an isolated pair of neutral Li and Lu atoms (lowest electronic state found, spin-unrestricted) was studied in scalar-relativistic r2SCAN, where its ⟨S^2⟩ at 1.5 Å separation equals 2.09, its ⟨S^2⟩ at 1.6 Å separation equals 2.10, its ⟨S^2⟩ at 1.8 Å separation equals 2.13, its ⟨S^2⟩ at 2 Å separation equals 2.15, its ⟨S^2⟩ at 2.2 Å separation equals 2.17 and its ⟨S^2⟩ at 2.4 Å separation equals 2.18.
Within r2SCAN+rVV10, the etch step (*O)2(*SiCl)SiCl + HCl(g) → (*O)2SiCl2 + *SiHCl (HCl breaking the Si-Si dimer bond; O inserted in two of its back bonds) on Si(100)-(2×1), with one Cl on each dimer atom (1.18 nm² cell) (remark: not checked against measurements) is found to have an adsorption energy before reaction (negative if bound) of -0.14 eV and a ΔE from the separated reactants to the product of -0.73 eV.
SiH(CH3)3 + BH3 → SiH2(CH3)2 + BH2CH3 (gas-phase ligand exchange) was studied in ωB97M-V//ωB97X-D3(BJ), where its transmission coefficient κ (Eckart tunneling, highest TS, 100 °C) equals 1, its transmission coefficient κ (Eckart tunneling, highest TS, 200 °C) equals 1, its transmission coefficient κ (Eckart tunneling, highest TS, 300 °C) equals 1 and its transmission coefficient κ (Eckart tunneling, highest TS, 400 °C) equals 1.
The reaction Hf(NEtMe)4 → C12H31HfN4* + H* (by C-H scission; Hf(NEtMe)4 = tetrakis(ethylmethylamido)hafnium) at a full inhibitor layer of bis(dimethylamino)dimethylsilane (bound by SiMe2(NMe2)2 → SiC6H17N2* + ½ H2; 1.9 per nm²), less one molecule per cell, on Ru(0001) (clean surface) (1.57 nm² supercell, gas pressure 10 Pa) was studied in transition-state theory on r2SCAN+rVV10 (remark: not checked against measurements; with estimated vibrations), where its Arrhenius activation energy of the surface reaction starting from the adsorbed state at 250 °C equals 0.62 eV, its log10 of the first-order pre-exponential factor for reaction of the adsorbed species in s⁻¹ at 250 °C equals 9.7, its log10 of the rate constant from the adsorbed state in s⁻¹ at 250 °C equals 3.7, its log10 of the backward rate constant (s⁻¹) at 250 °C equals 4.8 and its log10 of the reaction probability per impingement at T = 250 °C equals -4.1.